DFT results

formula & symmetry & theory & Fröhlich coupling α of the holes & binding of the holes' large polaron [meV] & mass of the holes' large polaron [mₑ] & mean energy of the longitudinal polar phonons [meV] & electronic permittivity behind the polarons & static permittivity behind the polarons \\
\hline
Cu2BeO2 & I41/acd & r2SCAN meta-GGA & 1.23 & 108.2 & 4.948 & 86 & 4.74 & 6.1 \\